Computed values

## PbZrO3 (P4mm), +3.6% biaxial strain in the (100) plane, other dimensions held
DFT-PBE results
remark: doubtful
hole mass (harmonic mean over directions): 0.650 m_e

## SnZnO2 (P4mm)
r2SCAN+D3(BJ) results
hole mass (harmonic mean over directions): 0.832 m_e